DFT results

V_C near the SiO<sub>2</sub>/4H-SiC(11-20) interface (6.9 Å into the 4H-SiC from interface 1, at a site bonded to 4 Si) was studied in HISS (remark: one site in one model; the same calculation in HSE06 missed its lab check), where its effective correlation energy U_eff at charge state +1 equals 0.08 eV, its effective correlation energy U_eff at charge state 0 equals 1.22 eV and its effective correlation energy U_eff at charge state -1 equals -0.18 eV.

H_i near HfO<sub>2</sub>/Ga-terminated GaAs(001) (2.5 Å into the GaAs from interface 2, the lower cation-terminated (001) face of GaAs against HfO2, bonded to 1 As at charge +1, bonded to 1 Ga at charge -1) was studied in DFT (r2SCAN) (remark: one site in one model; its depth differs with its charge; the same calculation in HSE06 missed its lab check), where its effective correlation energy U_eff at charge state 0 equals -0.33 eV.

Within hybrid DFT (HSE06), nitrogen vacancy near the Al<sub>2</sub>SiO<sub>5</sub>/GaN(0001) interface (3.5 Å into the GaN from interface 2, the N face, (000-1), of GaN against Al2SiO5, at a site bonded to 4 Ga) (remark: one site in one model; not converged with the cell's size; an unsure charge correction; this method missed its lab check) is found to have an effective correlation energy U_eff at charge state +2 of -0.29 eV and an effective correlation energy U_eff at charge state +1 of 2.28 eV.

Within HSE06 (relaxed in HSE06), O interstitial in 2:1:3 (In:Ga:Zn) amorphous In-Ga-Zn oxide (at a site where it rests at charge 0 as a peroxide ion, with O bonded to Zn at 2.01 Å, Ga at 2.13 Å, Zn at 2.39 Å, and O bonded to Zn at 1.98 Å, Zn at 2.09 Å, In at 2.50 Å) (remark: a learned potential made the glass; not checked against measurements, and a related check on crystals missed; one site in one model; includes a lasting rearrangement of the glass) is found to have a correlation energy U including structural relaxation of -0.63 eV.

Within DD-PBE0, interstitial O in amorphous In-Ga-Zn oxide (In:Ga:Zn = 2:1:2) (at a site where it rests at charge 0 as a peroxide ion, with O bonded to Zn at 1.94 Å, Zn at 1.95 Å, and O bonded to Ga at 1.90 Å, Zn at 2.10 Å) (remark: a learned potential made the glass; not checked against measurements, and a related check on crystals missed; a single hole may be bound too weakly; one site in one model; includes a lasting rearrangement of the glass; a lower form of another sort isn't counted) is found to have a correlation energy U including structural relaxation of -1.16 eV.

an As vacancy near the interface of pseudomorphic Al0.25Ga0.75As on GaAs(001) (0.7 Å into the GaAs from interface 1, at a site bonded to 4 Ga) was studied in HISS (remark: one site in one model; the defect moves or rebonds away from this site; not converged with the cell's size; the same calculation in HSE06 missed its lab check), where its effective correlation energy U_eff at charge state -1 equals 0.37 eV and its effective correlation energy U_eff at charge state -2 equals -0.46 eV.

nitrogen vacancy near the Al<sub>2</sub>O<sub>3</sub>/Al<sub>0.25</sub>Ga<sub>0.75</sub>N(0001) interface (1.5 Å into the Al0.25Ga0.75N from interface 1, the Ga face, (0001), of Al0.25Ga0.75N against Al2O3, at a site bonded to 1 Al + 3 Ga) was studied in TASK (remark: one site in one model; the defect moves or rebonds away from this site; a lower state of another sort isn't counted; not converged with the cell's size; the same calculation in HSE06 missed its lab check), where its effective correlation energy U_eff at charge state +2 equals -0.03 eV.

an O vacancy near the interface of orthorhombic HfO2(100) on amorphous SiO2 (5.9 Å into the amorphous SiO2 from interface 2, at a site bonded to 2 Si) was studied in hybrid DFT (HSE06) (remark: one site in one model; this method missed its lab check), where its effective correlation energy U_eff at charge state +1 equals -1.64 eV.

Ga_Hf point defect close to the interface of amorphous HfO<sub>2</sub> on amorphous In<sub>3</sub>GaZn<sub>2</sub>O<sub>8</sub> (0.1 Å into the amorphous In3GaZn2O8 from interface 1, at a site bonded to 6 O) was studied in HISS (remark: one site in one model; involves a charge at which the stack's own anions bond to each other; the same calculation in HSE06 missed its lab check), where its effective correlation energy U_eff at charge state 0 equals -0.87 eV.

a Ge vacancy near the interface of SiO2 on Si0.5Ge0.5(001) strained to Si (2.1 Å into the Si0.5Ge0.5 from interface 1, at a site bonded to 2 Ge + 2 Si) was studied in TASK (remark: one site in one model; the defect moves or rebonds away from this site; includes a wider rearrangement of the stack; the carrier is trapped on other atoms nearby; its rebonding leaves an atom further out short of a bond; the same calculation in HSE06 missed its lab check), where its effective correlation energy U_eff at charge state -1 equals 0.56 eV.

Within hybrid DFT (HSE06), V_Si near the Si<sub>4</sub>O<sub>5</sub>N<sub>2</sub>/Si(001) interface (5.1 Å into the Si from interface 1, at a site bonded to 4 Si) (remark: one site in one model; a nearby site is lower; a lower state of another sort isn't counted; this method missed its lab check) is found to have an effective correlation energy U_eff at charge state -1 of 0.10 eV.

Within HISS, interstitial H in the near-interface region of the Al<sub>2</sub>O<sub>3</sub>/In<sub>0.5</sub>Ga<sub>0.5</sub>As(110) system (8.0 Å into the In0.5Ga0.5As from interface 2, the lower (110) face of In0.5Ga0.5As against Al2O3, bonded to 1 As at charge +1, bonded to 1 Ga at charge -1) (remark: one site in one model; the same calculation in HSE06 missed its lab check) is found to have an effective correlation energy U_eff at charge state 0 of -0.68 eV.